Within Boltzmann equation in PET-MAD, on a structure that the potential relaxed and DFT didn't, CdO$_{3}$Pt (#63) (temperature: 300) is found to have a relative coherence contribution to the lattice thermal conductivity at 300 K (BTE, machine-learned potential) of 1 %, a MLIP-BTE ratio of four-phonon to total scattering for heat-conducting modes at T = 300 K of 10 % and a Λ at κ$_{cum}$/κ$_{L}$ = 0.5 (MLP-based phonon BTE, 300 K) of 19.7 nm.
Na$_{2}$O$_{9}$ThTi$_{3}$ (#165) was studied in r²SCAN, where its formation energy from the elements equals -3.24 eV/atom.